Relaxed structures from a DFT study of these cases:
- tris(dimethylamino)silane adsorbed on a full inhibitor layer of aniline (bound by aniline → C6H6N* + ½ H2; 5.4 per nm²) on bare Cu(111)
- the reaction [C6H6N]* + SiH(NMe2)3 → NMe2* + [C6H6N]SiH(NMe2)2 (SiH(NMe2)3 = tris(dimethylamino)silane) at a full inhibitor layer of aniline (bound by aniline → C6H6N* + ½ H2; 5.4 per nm²) on bare Cu(111)
- tris(dimethylamino)silane adsorbed on a full inhibitor layer of aniline (bound by aniline → C6H6N* + ½ H2; 5.4 per nm²), less one molecule per cell, on bare Cu(111)
- the reaction [C6H6N]* + SiH(NMe2)3 → NMe2* + [C6H6N]SiH(NMe2)2 (SiH(NMe2)3 = tris(dimethylamino)silane) at a full inhibitor layer of aniline (bound by aniline → C6H6N* + ½ H2; 5.4 per nm²), less one molecule per cell, on bare Cu(111)

They can include metastable forms and reference structures, such as a clean host or a free molecule. Learned potentials proposed many of the starting structures, and made any amorphous part.

A slab (C48Cu108H61N10Si), relaxed in r2SCAN+rVV10 with the first 54 atoms held:
228
Lattice="13.0813 0 0 -6.5407 11.3288 0 0 0 30" pbc="T T F"
Cu 2.907 0 6
Cu 7.267 0 6
Cu 11.628 0 6
Cu 0.727 1.259 6
Cu 5.087 1.259 6
Cu 9.448 1.259 6
Cu -1.454 2.518 6
Cu 2.907 2.518 6
Cu 7.267 2.518 6
Cu 0.727 3.776 6
Cu 5.087 3.776 6
Cu 9.448 3.776 6
Cu -1.454 5.035 6
Cu 2.907 5.035 6
Cu 7.267 5.035 6
Cu -3.634 6.294 6
Cu 0.727 6.294 6
Cu 5.087 6.294 6
Cu -1.454 7.553 6
Cu 2.907 7.553 6
Cu 7.267 7.553 6
Cu -3.634 8.811 6
Cu 0.727 8.811 6
Cu 5.087 8.811 6
Cu -5.814 10.07 6
Cu -1.453 10.07 6
Cu 2.907 10.07 6
Cu 1.454 0 8.056
Cu 5.814 0 8.056
Cu 10.174 0 8.056
Cu -0.727 1.259 8.056
Cu 3.634 1.259 8.056
Cu 7.994 1.259 8.056
Cu 1.454 2.518 8.056
Cu 5.814 2.518 8.056
Cu 10.174 2.518 8.056
Cu -0.727 3.776 8.056
Cu 3.634 3.776 8.056
Cu 7.994 3.776 8.056
Cu -2.907 5.035 8.056
Cu 1.454 5.035 8.056
Cu 5.814 5.035 8.056
Cu -0.727 6.294 8.056
Cu 3.634 6.294 8.056
Cu 7.994 6.294 8.056
Cu -2.907 7.553 8.056
Cu 1.454 7.553 8.056
Cu 5.814 7.553 8.056
Cu -5.087 8.811 8.056
Cu -0.727 8.811 8.056
Cu 3.634 8.811 8.056
Cu -2.907 10.07 8.056
Cu 1.454 10.07 8.056
Cu 5.814 10.07 8.056
Cu 6.546 1.211 10.102
Cu 2.173 1.267 10.144
Cu 10.906 1.253 10.081
Cu 4.351 2.497 10.076
Cu 8.723 2.507 10.051
Cu 2.16 3.75 10.066
Cu 6.51 3.74 10.092
Cu -2.154 3.776 10.102
Cu -0.028 5.028 10.103
Cu 4.374 5.003 10.054
Cu 8.741 5.04 10.084
Cu 2.143 6.312 10.08
Cu 6.562 6.289 10.09
Cu 4.341 7.539 10.091
Cu -2.193 8.794 10.078
Cu 2.155 8.805 10.094
Cu 4.387 10.031 10.085
Cu -4.367 10.055 10.122
Cu -6.522 11.324 10.097
Cu -2.227 11.295 10.133
Cu 2.149 11.324 10.069
Cu 0.006 2.499 10.169
Cu -2.2 6.253 10.158
Cu -4.354 7.561 10.157
Cu 0.01 7.55 10.152
Cu 6.515 8.74 10.183
Cu -0.036 10.058 10.168
Cu 2.925 5.083 11.944
Cu 5.108 1.209 12.05
Cu 9.422 3.728 12.032
Cu 7.266 4.95 12.045
Cu 5.118 6.232 12.042
Cu -1.468 7.54 12.048
Cu 2.926 10.13 11.985
Cu 9.455 1.271 12.076
Cu 7.289 2.464 12.086
Cu 11.599 2.498 12.141
Cu 2.983 2.583 12.143
Cu 0.765 3.774 12.117
Cu 2.874 7.511 12.133
Cu 7.211 10.003 12.085
Cu 5.083 11.316 12.085
Cu 2.795 0.069 12.202
Cu 5.135 3.735 12.209
Cu 0.656 6.285 12.197
Cu 9.396 6.266 12.208
Cu -3.617 8.832 12.188
Cu -1.531 10.053 12.199
Cu 7.28 0.001 12.284
Cu 0.668 1.248 12.301
Cu 7.264 7.468 12.314
Cu 5.08 8.745 12.308
Cu 0.742 8.834 12.256
H -1.954 5.02 13.362
N 3.778 8.197 13.745
N 3.913 3.398 13.807
N 0.654 5.04 13.754
N 1.811 0.776 13.914
N 8.416 6.891 13.949
N -2.571 9.485 13.888
H 3.526 4.313 14.033
H 6.923 4.629 14.048
H 3.24 9.028 13.997
N 0.763 10.255 13.953
H 9.775 0.027 14.054
H -1.12 7.184 14.091
H 5.227 1.056 14.209
H 2.308 1.627 14.165
C -1.626 4.344 14.151
H -3.077 10.317 14.187
H 1.538 5.073 14.255
H -4.188 7.73 14.273
H 6.94 9.8 14.263
H -0.171 10.023 14.283
C -0.258 4.316 14.482
H 9.486 3.603 14.582
C 10.522 3.631 14.908
H 5.915 7.167 14.941
C 3.802 7.448 14.941
C 4.298 2.834 15.022
C 7.447 4.888 14.972
C 8.192 6.083 15.043
C -1.392 7.654 15.041
C -2.139 8.842 15.049
C 2.883 10.927 14.996
C 1.461 0.155 15.115
C 4.968 1.608 15.115
C 1.59 10.388 15.067
H 1.668 7.51 15.189
C -5.79 10.277 15.181
C 5.003 7.026 15.511
C 0.145 3.508 15.576
C 2.61 7.234 15.652
H 1.203 3.458 15.82
H 6.82 3.086 15.921
C 10.932 2.84 16.003
C 7.344 4.025 16.042
H 4.758 11.267 15.961
C 3.743 10.907 16.087
C 4.007 3.509 16.219
H 3.496 4.464 16.167
H -0.355 6.166 16.168
C -0.952 7.07 16.22
C 1.859 0.728 16.34
C 5.344 1.098 16.349
H 2.433 1.645 16.328
C -0.767 2.782 16.301
C 8.69 6.442 16.319
C -2.449 9.39 16.311
C 1.163 9.945 16.335
H 5.886 0.165 16.39
H 10.247 2.114 16.428
H -3.915 7.407 16.446
H 6.429 8.764 16.414
H 0.174 9.519 16.433
C 6.999 9.682 16.401
H -3.039 10.296 16.356
C 5.031 6.553 16.817
Cu 10.154 4.533 16.919
C 2.647 6.776 16.962
H -0.423 2.138 17.102
C 7.886 4.354 17.29
H 5.98 6.271 17.257
C 3.313 10.434 17.321
C 4.384 2.995 17.45
C 8.488 5.623 17.442
C 1.999 9.987 17.438
C 5.058 1.781 17.529
H 1.72 6.697 17.52
C -1.239 7.643 17.456
C -2.004 8.807 17.486
C 1.571 0.126 17.554
C 3.862 6.47 17.566
C -5.678 10.259 17.601
H 7.71 3.716 18.145
H 3.991 10.404 18.165
H 4.156 3.56 18.348
H -1.894 4.924 18.266
H 1.345 3.154 18.428
H 0.569 4.737 18.374
H 8.703 6.012 18.432
H -0.865 7.195 18.369
H -2.255 9.279 18.431
H 1.631 9.612 18.388
H 1.934 0.593 18.465
H 5.364 1.37 18.484
H 7.174 9.778 18.546
H 3.895 6.138 18.597
H 10.713 1.636 18.709
H 8.954 1.797 18.672
C 0.822 3.904 19.034
C 9.837 1.851 19.321
H -2.869 6.916 19.491
N -0.376 3.349 19.633
Si -1.833 4.227 19.636
H 0.177 1.318 19.77
H 1.526 4.272 19.795
N 9.966 3.148 19.962
H 9.745 1.052 20.069
H 7.899 3.453 20.305
C -0.138 2.151 20.411
C -2.603 6.776 20.538
N -1.833 5.563 20.708
C 8.859 3.464 20.839
H -2.014 7.649 20.844
H -1.045 1.853 20.937
H -3.527 6.777 21.137
H 0.651 2.315 21.158
H 8.991 4.451 21.282
H 8.784 2.731 21.654
H -0.718 4.488 22.119
C -1.338 5.384 22.059
H -0.725 6.242 22.36
H -2.153 5.286 22.792

A slab (C42Cu108H42N7), relaxed in r2SCAN+rVV10 with the first 54 atoms held:
199
Lattice="13.0813 0 0 -6.5407 11.3288 0 0 0 27.5" pbc="T T F"
Cu 2.907 0 6
Cu 7.267 0 6
Cu 11.628 0 6
Cu 0.727 1.259 6
Cu 5.087 1.259 6
Cu 9.448 1.259 6
Cu -1.454 2.518 6
Cu 2.907 2.518 6
Cu 7.267 2.518 6
Cu 0.727 3.776 6
Cu 5.087 3.776 6
Cu 9.448 3.776 6
Cu -1.454 5.035 6
Cu 2.907 5.035 6
Cu 7.267 5.035 6
Cu -3.634 6.294 6
Cu 0.727 6.294 6
Cu 5.087 6.294 6
Cu -1.454 7.553 6
Cu 2.907 7.553 6
Cu 7.267 7.553 6
Cu -3.634 8.811 6
Cu 0.727 8.811 6
Cu 5.087 8.811 6
Cu -5.814 10.07 6
Cu -1.453 10.07 6
Cu 2.907 10.07 6
Cu 1.454 0 8.055
Cu 5.814 0 8.055
Cu 10.174 0 8.055
Cu -0.727 1.259 8.055
Cu 3.634 1.259 8.055
Cu 7.994 1.259 8.055
Cu 1.454 2.518 8.055
Cu 5.814 2.518 8.055
Cu 10.174 2.518 8.055
Cu -0.727 3.776 8.055
Cu 3.634 3.776 8.055
Cu 7.994 3.776 8.055
Cu -2.907 5.035 8.055
Cu 1.454 5.035 8.055
Cu 5.814 5.035 8.055
Cu -0.727 6.294 8.055
Cu 3.634 6.294 8.055
Cu 7.994 6.294 8.055
Cu -2.907 7.553 8.055
Cu 1.454 7.553 8.055
Cu 5.814 7.553 8.055
Cu -5.087 8.811 8.055
Cu -0.727 8.811 8.055
Cu 3.634 8.811 8.055
Cu -2.907 10.07 8.055
Cu 1.454 10.07 8.055
Cu 5.814 10.07 8.055
Cu 8.689 0.001 10.08
Cu 6.539 1.215 10.112
Cu 10.885 1.25 10.066
Cu 0.001 2.468 10.115
Cu 4.348 2.505 10.093
Cu 8.706 2.519 10.065
Cu 2.178 3.773 10.117
Cu 6.486 3.753 10.109
Cu 10.903 3.765 10.075
Cu 8.721 5.04 10.099
Cu 0.001 5.051 10.097
Cu -2.208 6.286 10.098
Cu 2.179 6.308 10.144
Cu 6.554 6.279 10.101
Cu 4.379 7.52 10.096
Cu 8.688 7.542 10.105
Cu -2.198 8.782 10.067
Cu 2.176 8.793 10.111
Cu 6.533 8.769 10.129
Cu -4.356 10.05 10.118
Cu 0 10.05 10.097
Cu 4.372 10.051 10.064
Cu -6.529 11.324 10.088
Cu -2.233 11.323 10.099
Cu 2.177 1.269 10.169
Cu 4.325 5.01 10.162
Cu 0.023 7.544 10.162
Cu -1.525 10.046 12.025
Cu 7.233 10.048 12.047
Cu 2.916 10.16 12.026
Cu 11.615 0.047 12.074
Cu 5.088 1.188 12.067
Cu 9.445 1.29 12.087
Cu 7.289 2.459 12.101
Cu 11.598 2.509 12.117
Cu 0.668 3.735 12.051
Cu 9.452 3.753 12.111
Cu 7.278 4.904 12.074
Cu -1.49 5.016 12.093
Cu 5.134 6.171 12.097
Cu -1.435 7.535 12.093
Cu -3.629 8.799 12.135
Cu 5.062 8.907 12.136
Cu 2.961 2.557 12.182
Cu 2.789 5.106 12.21
Cu 9.38 6.252 12.165
Cu 2.994 7.622 12.151
Cu 0.743 8.814 12.227
Cu 0.7 1.233 12.288
Cu 5.121 3.7 12.272
Cu 0.668 6.29 12.296
Cu -3.665 11.299 12.279
Cu 0.711 11.313 12.255
H 6.589 7.18 13.221
N -3.919 7.549 13.626
N 4.206 8.186 13.771
N 0.646 10.099 13.843
N 1.794 0.665 13.88
N 3.971 3.253 13.853
N 1.745 5.768 13.93
H 8.232 7.839 13.925
H 0.504 3.348 14.007
H 5.669 1.141 14.102
H 3.454 4.083 14.142
C 6.088 6.68 14.059
H 6.588 9.907 14.104
H 9.339 0.335 14.213
H 2.333 1.47 14.196
H -0.278 9.837 14.186
H 2.212 6.61 14.257
H 7.734 5.34 14.444
H 3.66 8.809 14.361
C 4.896 7.259 14.544
H -2.816 5.368 14.651
C 6.79 5.728 14.821
C -3.1 7.493 14.772
C 1.526 10.082 14.933
C 5.282 1.541 15.043
C 4.416 2.637 15.035
C 0.663 3.826 14.979
C 7.119 10.178 15.024
C 2.638 10.934 15.005
C -5.08 11.265 15.029
C 1.267 5.087 15.056
C -2.604 6.268 15.222
H -3.196 9.607 15.171
C -2.822 8.653 15.524
C 4.482 6.895 15.835
H -0.17 2.142 15.99
H 0.437 8.558 15.982
C 1.289 9.229 16.025
H 10.894 0.243 16.113
C 0.276 3.123 16.109
C 6.33 5.342 16.062
C 3.493 10.912 16.101
H 6.403 0.138 16.206
C 5.712 0.972 16.234
H 6.163 8.636 16.162
C 6.849 9.471 16.191
C 2.039 0.295 16.259
H 2.717 1.136 16.292
C 3.989 3.132 16.278
H 3.305 3.971 16.301
C 1.413 5.631 16.346
H 3.628 7.402 16.261
C -1.866 6.181 16.413
H 1.823 6.626 16.447
C 5.188 5.964 16.574
H 6.86 4.604 16.65
H -1.416 5.236 16.692
C -2.121 8.582 16.713
C 2.115 9.25 17.139
C -1.623 7.344 17.183
C 3.236 10.077 17.182
H -1.934 9.49 17.275
C 0.486 3.653 17.379
C -5.652 9.841 17.399
C -4.787 10.93 17.422
C 5.299 1.488 17.458
C 4.435 2.577 17.468
C 1.051 4.92 17.481
H 4.852 5.707 17.573
Cu -3.411 6.568 17.733
H -0.953 7.307 18.035
H 1.894 8.595 17.976
H 3.895 10.074 18.041
H 0.212 3.091 18.264
H 7.2 9.3 18.309
H -4.32 11.246 18.349
H 5.666 1.068 18.386
H 4.107 3.003 18.41
H 1.206 5.369 18.457
H 9.308 3.969 18.611
N 8.116 6.321 18.644
H 7.455 7.084 18.709
C 8.382 3.983 19.18
C 7.66 5.196 19.257
H 8.509 1.925 19.726
C 7.929 2.838 19.809
C 6.446 5.176 19.983
H 5.873 6.095 20.066
C 6.739 2.842 20.536
C 6.005 4.023 20.61
H 6.392 1.944 21.033
H 5.078 4.048 21.173

A slab (C48Cu108H61N10Si), relaxed in r2SCAN+rVV10 with the first 54 atoms held:
228
Lattice="13.0813 0 0 -6.5407 11.3288 0 0 0 30" pbc="T T F"
Cu 2.907 0 6
Cu 7.267 0 6
Cu 11.628 0 6
Cu 0.727 1.259 6
Cu 5.087 1.259 6
Cu 9.448 1.259 6
Cu -1.454 2.518 6
Cu 2.907 2.518 6
Cu 7.267 2.518 6
Cu 0.727 3.776 6
Cu 5.087 3.776 6
Cu 9.448 3.776 6
Cu -1.454 5.035 6
Cu 2.907 5.035 6
Cu 7.267 5.035 6
Cu -3.634 6.294 6
Cu 0.727 6.294 6
Cu 5.087 6.294 6
Cu -1.454 7.553 6
Cu 2.907 7.553 6
Cu 7.267 7.553 6
Cu -3.634 8.811 6
Cu 0.727 8.811 6
Cu 5.087 8.811 6
Cu -5.814 10.07 6
Cu -1.453 10.07 6
Cu 2.907 10.07 6
Cu 1.454 0 8.056
Cu 5.814 0 8.056
Cu 10.174 0 8.056
Cu -0.727 1.259 8.056
Cu 3.634 1.259 8.056
Cu 7.994 1.259 8.056
Cu 1.454 2.518 8.056
Cu 5.814 2.518 8.056
Cu 10.174 2.518 8.056
Cu -0.727 3.776 8.056
Cu 3.634 3.776 8.056
Cu 7.994 3.776 8.056
Cu -2.907 5.035 8.056
Cu 1.454 5.035 8.056
Cu 5.814 5.035 8.056
Cu -0.727 6.294 8.056
Cu 3.634 6.294 8.056
Cu 7.994 6.294 8.056
Cu -2.907 7.553 8.056
Cu 1.454 7.553 8.056
Cu 5.814 7.553 8.056
Cu -5.087 8.811 8.056
Cu -0.727 8.811 8.056
Cu 3.634 8.811 8.056
Cu -2.907 10.07 8.056
Cu 1.454 10.07 8.056
Cu 5.814 10.07 8.056
Cu 8.688 0.002 10.078
Cu 6.539 1.216 10.112
Cu 10.887 1.248 10.068
Cu 0.004 2.469 10.117
Cu 4.351 2.506 10.092
Cu 8.706 2.514 10.066
Cu 6.487 3.749 10.105
Cu 2.181 3.773 10.121
Cu 10.902 3.76 10.075
Cu 0.003 5.048 10.096
Cu 8.723 5.033 10.087
Cu -2.212 6.281 10.094
Cu 2.181 6.31 10.146
Cu 6.555 6.28 10.101
Cu 4.379 7.523 10.099
Cu 8.686 7.544 10.104
Cu -2.207 8.775 10.072
Cu 2.173 8.794 10.107
Cu 6.532 8.769 10.136
Cu -4.352 10.042 10.132
Cu -0.003 10.049 10.092
Cu 4.374 10.051 10.063
Cu -6.524 11.324 10.092
Cu -2.23 11.325 10.093
Cu 2.183 1.267 10.163
Cu 4.328 5.012 10.166
Cu 0.02 7.538 10.154
Cu -1.546 10.037 12.013
Cu 2.912 10.165 12.019
Cu 11.62 0.051 12.078
Cu 5.088 1.185 12.071
Cu 9.449 1.282 12.101
Cu 7.294 2.454 12.105
Cu 11.603 2.509 12.122
Cu 0.67 3.741 12.059
Cu 9.452 3.742 12.109
Cu 7.285 4.9 12.059
Cu -1.492 5.012 12.082
Cu 5.141 6.188 12.096
Cu 9.353 6.244 12.145
Cu -1.446 7.522 12.084
Cu 5.064 8.911 12.144
Cu 7.236 10.044 12.058
Cu 2.979 2.563 12.177
Cu 2.801 5.111 12.211
Cu 2.991 7.631 12.153
Cu -3.634 8.759 12.191
Cu 0.733 8.801 12.206
Cu 0.721 1.251 12.274
Cu 5.135 3.71 12.268
Cu 0.669 6.284 12.293
Cu -3.664 11.277 12.274
Cu 0.713 11.308 12.25
H 6.447 7.103 13.268
N -4.049 7.442 13.663
N 4.136 8.276 13.782
N 0.51 10.06 13.798
N 1.831 0.722 13.856
N 4.032 3.27 13.867
N 1.772 5.767 13.918
H 8.106 7.804 13.877
H 2.463 1.466 14.15
H 0.628 3.301 14.054
H 3.468 4.077 14.131
H -0.452 9.84 14.057
H 5.93 1.347 14.199
H 2.226 6.621 14.235
C 5.948 6.718 14.171
H 6.195 10.478 14.217
H -2.426 5.431 14.286
H 3.577 8.931 14.326
H 9.256 0.149 14.383
H 7.516 5.308 14.608
C 4.805 7.399 14.627
C -3.345 7.297 14.864
C 1.441 0.054 15.023
C 0.761 3.809 15.013
C 6.619 5.794 14.981
C 1.257 10.008 14.98
C 5.479 1.715 15.123
C 4.503 2.716 15.07
C 1.319 5.093 15.06
C -2.479 6.201 15.055
C 6.832 10.587 15.097
C 2.394 10.806 15.179
H -4.178 9.039 15.784
C 4.395 7.163 15.947
C -3.51 8.2 15.915
H -0.047 8.56 15.894
C 0.822 9.196 16.041
H -0.028 2.133 16.076
C 2.203 0.216 16.193
H 3.107 0.808 16.154
C 0.394 3.128 16.164
C -1.774 6.041 16.227
C 5.925 1.212 16.339
C 3.987 3.182 16.291
H 3.237 3.961 16.281
C 6.167 5.537 16.261
C 1.449 5.679 16.333
H 3.562 7.732 16.344
H 5.564 9.378 16.326
C 6.457 9.987 16.295
H 6.696 0.454 16.351
H -1.15 5.171 16.357
H 1.821 6.69 16.404
C 3.044 10.82 16.407
H 10.446 0.137 16.542
C 5.064 6.248 16.74
H 6.669 4.806 16.88
C -2.768 8.079 17.103
C -1.872 6.992 17.263
C 1.466 9.228 17.267
C 0.585 3.701 17.418
C -4.729 10.963 17.386
C 5.406 1.687 17.54
C 4.432 2.68 17.502
C 1.11 4.989 17.487
C 2.58 10.043 17.464
C -5.874 10.174 17.451
H 4.708 6.069 17.75
H -2.78 8.894 17.82
H -1.184 6.961 18.103
H 1.086 8.615 18.077
Cu -3.609 6.505 18.192
H 0.317 3.158 18.316
H -4.107 11.111 18.262
H 4.011 3.075 18.421
H 1.244 5.473 18.45
H 6.917 9.695 18.377
H 3.074 10.076 18.426
H 5.772 1.297 18.482
H 6.623 5.836 18.984
H 6.976 4.105 19.162
N 8.628 5.413 19.376
C 7.235 5.117 19.526
H 4.956 9.198 19.716
H 4.962 10.966 19.683
H 0.109 10.461 19.827
H 9.3 3.504 19.999
H -2.245 11.164 19.976
H -2.586 4.807 20.116
C 9.434 4.577 20.227
H 6.839 7.867 20.217
C -0.639 9.753 20.166
C -1.965 10.149 20.243
C 4.968 10.089 20.346
H -4.419 10.616 20.405
H 0.773 8.153 20.481
C -0.267 8.458 20.518
H 6.933 5.149 20.588
C -2.961 9.255 20.665
N -4.281 9.676 20.75
C -1.25 7.564 20.928
H 4.036 10.106 20.93
C -2.584 7.943 20.989
H -0.98 6.55 21.202
Si 7.334 8.86 21.195
N 6.127 10.076 21.207
H 9.166 4.704 21.293
H -3.342 7.232 21.296
H -0.288 0.828 21.578
C 6.191 11.201 22.117
H 6.077 6.704 22.305
N 7.655 8.038 22.657
H -6.013 11.122 22.761
H 5.302 11.245 22.76
C 6.753 6.999 23.11
H -3.84 9.25 23.294
H 7.31 6.106 23.423
C -4.495 8.469 23.678
H 6.142 7.329 23.962
H -3.864 7.633 24.007
H -5.017 8.859 24.564

A slab (C38Cu108H42N7), relaxed in r2SCAN+rVV10 with the first 54 atoms held:
195
Lattice="13.0813 0 0 -6.5407 11.3288 0 0 0 30" pbc="T T F"
Cu 2.907 0 6
Cu 7.267 0 6
Cu 11.628 0 6
Cu 0.727 1.259 6
Cu 5.087 1.259 6
Cu 9.448 1.259 6
Cu -1.454 2.518 6
Cu 2.907 2.518 6
Cu 7.267 2.518 6
Cu 0.727 3.776 6
Cu 5.087 3.776 6
Cu 9.448 3.776 6
Cu -1.454 5.035 6
Cu 2.907 5.035 6
Cu 7.267 5.035 6
Cu -3.634 6.294 6
Cu 0.727 6.294 6
Cu 5.087 6.294 6
Cu -1.454 7.553 6
Cu 2.907 7.553 6
Cu 7.267 7.553 6
Cu -3.634 8.811 6
Cu 0.727 8.811 6
Cu 5.087 8.811 6
Cu -5.814 10.07 6
Cu -1.453 10.07 6
Cu 2.907 10.07 6
Cu 1.454 0 8.056
Cu 5.814 0 8.056
Cu 10.174 0 8.056
Cu -0.727 1.259 8.056
Cu 3.634 1.259 8.056
Cu 7.994 1.259 8.056
Cu 1.454 2.518 8.056
Cu 5.814 2.518 8.056
Cu 10.174 2.518 8.056
Cu -0.727 3.776 8.056
Cu 3.634 3.776 8.056
Cu 7.994 3.776 8.056
Cu -2.907 5.035 8.056
Cu 1.454 5.035 8.056
Cu 5.814 5.035 8.056
Cu -0.727 6.294 8.056
Cu 3.634 6.294 8.056
Cu 7.994 6.294 8.056
Cu -2.907 7.553 8.056
Cu 1.454 7.553 8.056
Cu 5.814 7.553 8.056
Cu -5.087 8.811 8.056
Cu -0.727 8.811 8.056
Cu 3.634 8.811 8.056
Cu -2.907 10.07 8.056
Cu 1.454 10.07 8.056
Cu 5.814 10.07 8.056
Cu 8.687 0.003 10.078
Cu 6.539 1.214 10.113
Cu 10.885 1.25 10.066
Cu 0.002 2.467 10.117
Cu 4.349 2.504 10.093
Cu 8.706 2.518 10.065
Cu 2.179 3.772 10.12
Cu 6.485 3.75 10.107
Cu 10.903 3.764 10.077
Cu -0.001 5.05 10.098
Cu 8.722 5.038 10.095
Cu -2.211 6.285 10.101
Cu 2.177 6.307 10.144
Cu 6.555 6.279 10.102
Cu 4.379 7.52 10.093
Cu 8.687 7.543 10.104
Cu -2.2 8.779 10.071
Cu 2.173 8.793 10.108
Cu 6.534 8.768 10.125
Cu -4.353 10.047 10.12
Cu -0.001 10.049 10.097
Cu 4.372 10.052 10.059
Cu -6.528 11.324 10.088
Cu -2.231 11.323 10.097
Cu 2.179 1.268 10.17
Cu 4.325 5.009 10.165
Cu 0.021 7.542 10.163
Cu -1.531 10.041 12.026
Cu 7.235 10.045 12.043
Cu 2.914 10.162 12.017
Cu 11.616 0.047 12.073
Cu 5.088 1.183 12.069
Cu 9.446 1.287 12.091
Cu 7.29 2.456 12.103
Cu 11.599 2.508 12.12
Cu 0.667 3.734 12.053
Cu 9.45 3.75 12.111
Cu 7.279 4.9 12.067
Cu -1.495 5.016 12.093
Cu 5.139 6.177 12.095
Cu -1.44 7.53 12.097
Cu 2.992 7.624 12.144
Cu 5.069 8.906 12.125
Cu 2.968 2.556 12.182
Cu 2.793 5.107 12.21
Cu 9.355 6.253 12.163
Cu -3.631 8.784 12.154
Cu 0.74 8.81 12.224
Cu 0.705 1.23 12.287
Cu 5.127 3.701 12.273
Cu 0.669 6.286 12.297
Cu -3.665 11.291 12.275
Cu 0.713 11.309 12.259
H 6.54 7.136 13.258
N -3.996 7.517 13.644
N 4.181 8.233 13.755
N 0.62 10.086 13.843
N 1.795 0.672 13.89
N 3.996 3.254 13.864
N 1.76 5.765 13.927
H 8.165 7.866 13.903
H 0.568 3.324 14.012
H 5.744 1.186 14.149
H 3.467 4.08 14.142
C 6.026 6.699 14.124
H 2.361 1.464 14.192
H -0.315 9.832 14.159
H 6.496 10.004 14.166
H 9.359 0.249 14.251
H 2.215 6.615 14.253
H 3.629 8.875 14.321
H -2.643 5.398 14.477
H 7.638 5.344 14.579
C 4.844 7.323 14.568
C -3.209 7.439 14.805
C 6.699 5.766 14.928
C 0.721 3.805 14.983
C 1.461 10.063 14.962
C -5.071 11.285 15.038
C 5.334 1.58 15.081
C 4.444 2.658 15.053
C 1.301 5.077 15.057
C -2.52 6.266 15.12
C 7.064 10.249 15.068
C 2.595 10.883 15.06
H -3.439 9.524 15.337
C -3.094 8.554 15.678
C 4.392 7.009 15.857
H -0.097 2.117 15.998
H 0.287 8.59 15.999
C 0.343 3.1 16.115
C 1.154 9.241 16.06
H 10.803 0.191 16.239
C 6.203 5.432 16.172
H 3.537 7.545 16.246
C 3.39 10.876 16.2
H 6.456 0.202 16.272
C 2.108 0.288 16.253
C 5.751 1.024 16.283
H 2.833 1.088 16.255
C 3.987 3.149 16.287
H 3.288 3.975 16.295
C 1.439 5.627 16.345
C -1.73 6.179 16.264
H 6.01 8.812 16.258
C 6.777 9.576 16.251
H 1.815 6.634 16.444
H -1.232 5.247 16.486
C 5.053 6.077 16.633
H 6.712 4.704 16.791
C -2.309 8.445 16.853
C -1.62 7.252 17.132
Cu -4.366 8.06 17.237
C 1.926 9.271 17.211
C 3.059 10.08 17.29
C 0.547 3.636 17.384
H -2.121 9.338 17.442
C -4.73 10.965 17.43
C 5.297 1.528 17.498
C 4.41 2.6 17.486
C 1.093 4.912 17.482
C -5.661 9.918 17.451
H 4.668 5.845 17.619
H -1.012 7.173 18.026
H 1.649 8.642 18.051
H 3.669 10.092 18.185
H 0.276 3.074 18.269
H 9.733 5.613 18.342
H -4.234 11.273 18.345
H 5.638 1.097 18.432
H 4.033 3.013 18.416
H 7.079 9.51 18.394
H 1.235 5.368 18.456
N 8.063 6.868 18.495
H 8.227 4.785 18.778
C 8.811 5.714 18.912
H 6.198 7.758 18.877
H 6.309 6.051 19.318
C 6.872 7 19.281
H 9.071 5.755 19.985
H 7.092 7.261 20.333
